First-principles data

[r²SCAN+SOC] Ti3In (space group Pm-3n), Mg(In) defect, on 1 of 8 sublattice sites: substitutional energy = 1.71 eV
[DFT-r2SCAN] orthorhombic MnAl6, Cr(Mn) defect, on 1 of 4 sublattice sites: substitutional energy = 0.61 eV
[DFT-HSE06] rock-salt lead selenide, Be(Pb) defect, on 1 of 16 sublattice sites (remark: doubtful: it includes the strain energy of another functional's geometry): substitutional energy = 0.31 eV
[DFT-PBEsol] ordered In0.5Ga0.5P0.25As0.75 (space group Pm), Sn(As) defect (site 6 of 6), on 1 of 12 sublattice sites: substitutional energy = 1.26 eV
[MACE-MPA-0+D3(BJ) (machine-learned potential)] ordered GaSe0.5S0.5 (space group Pmn21), Bi(Se) defect (site 1 of 2), on 1 of 8 sublattice sites: substitutional energy = 1.95 eV
[DFT-HSE06] TiAuIn2 (space group P4/mmm), Ga(In) defect, on 1 of 16 sublattice sites: substitutional energy = -0.20 eV
[BEEF-vdW] Zr2Ni2P3 (space group P-1), Pt substituting for Ni (site 1 of 2), 1 in 8 (remark: doubtful: it includes the strain energy of another functional's geometry): substitutional energy = 0.49 eV
[r²SCAN+D3(BJ)] Ta2Zn3Al3 (space group Pmmm), Ga(Zn) defect (next to 4 Al, 4 Ta and 4 Zn), on 1 of 12 sublattice sites: substitutional energy = 0.16 eV
[OFR2] A15 trimolybdenum silicide, Pb(Si) defect, on 1 of 8 sublattice sites (remark: doubtful: it includes the strain energy of another functional's geometry): substitutional energy = 3.18 eV
[r²SCAN+SOC] TaCoSi (space group F-43m), Hf(Ta) defect, on 1 of 8 sublattice sites: substitutional energy = 0.36 eV
[DFT-PBEsol] ordered Cd0.375Hg0.625Se (space group Pm), Bi(Cd) defect (site 1 of 3), on 1 of 6 sublattice sites: substitutional energy = 1.47 eV
[DFT-PBEsol] Ga6Ge5 (space group R-3c), Sn(Ga) defect, on 1 of 36 sublattice sites (remark: doubtful): substitutional energy = 0.59 eV